Calculated properties

| Crystal | Space group | Functional | Shear modulus [GPa] | Young's modulus [GPa] |
|---|---|---|---|---|
| CsN$_3$O$_4$ | Pca2$_1$, #29 | DFT (r2SCAN) | 6 | 16 |